[r²SCAN] Ag3Zn6Ga2BO12 (space group I222), +0.75% biaxial strain in the (010) plane: mean atomic volume = 11.9 Å³/atom
[r²SCAN] BaGeS2O8 (space group R-3m): mean atomic volume = 12.9 Å³/atom